Calculated properties

## gaseous OF⁻, singlet, anion of: oxygen monofluoride
ωB97X-D3(BJ) results
O–F distance: 1.493 Å